First-principles data

According to harmonic transition-state theory on optB88-vdW//rev-vdW-DF2, the reaction C2H4* → CH2CH* + H* on Si-terminated MnP-type RhSi(011) (axes b < a < c) (remark: the same calculation in rev-vdW-DF2 missed its lab check on barriers) has a log10 of the forward rate constant in s⁻¹ (200 °C) of 3.5, a log10 of the forward rate constant in s⁻¹ (300 °C) of 5.1, a log10 of the forward rate constant in s⁻¹ (400 °C) of 6.3, a log10 of the backward rate constant in s⁻¹ (300 °C, per site at unit coverages) of 6.0 and a log10 of the reaction probability per collision from the gas (300 °C) of -2.9.

At the r2SCAN+rVV10 level, the reaction Si-N + NH3 → Si-NH2 + H-N of one molecule with one Si-N bond in hydrogenated amorphous silicon carbonitride (SiCN:H) with 39% H (modelled as Si36N22C28H54) (at one 1.72 Å bond picked as typical, with the attacked Si bonded to 3 N and 1 C, and the leaving N to 1 H and 2 Si at angles of 118° and 128° to the bond) (remark: this method missed its lab check on reaction energies; the glass is a bond-switching model; other bonds change too) shows a reaction energy (from the free gas and the empty glass, negative if favourable) of 0.72 eV.